Calculated properties

We ran r²SCAN+rVV10 on a fluorine-terminated MgO(111) slab with 13.1 bridging F per nm², modified by substituting 2 F for each of 4.4 O atoms per nm² (periodic surface cell, 0.92 nm² in area) (remark: a rebuilt layer, which a real surface needn't reach; from a provisional projection) and found that its mean ICOHP of the intact back bonds to F before the modification (lifted surface Mg bonded to 2 F of the added atoms) is -1.32 eV and its mean ICOHP of the intact back bonds to F after the modification (lifted surface Mg bonded to 2 F of the added atoms) is -1.14 eV.